Computed values

When a 4-atom Rh cluster on α-cristobalite SiO2(101) with 2.4 OSiMe3 and 2.4 OH per nm² (lowest flat-lying form) is calculated with r²SCAN+rVV10 (remark: may include a change of the surface itself; an atom lies within the surface; the flat form isn't level), the shortest Rh-Rh distance within the cluster is 2.31 Å, the shortest distance to a surface H atom is 1.94 Å, the net Bader charge on the cluster is 0.14 e, the net Hirshfeld spin moment on the cluster is 3.8 μB and the adhesion energy against the free cluster frozen in this shape (positive if bound) is 2.31 eV.